Simulation summary

Calculations on neutral Ag_Au (next to 6 Ag, 4 Au and 2 Ge) in orthorhombic Au6Ag5Ge (space group Immm) (36-atom cell, from the pure elements) with r2SCAN yield a formation enthalpy of 0.03 eV. With r2SCAN+D3(BJ), we obtain for a (110) slab of tetragonal NaAuC2 (space group P4/mmm) (5.3 Å film) an E_surf of 0.32 J/m2.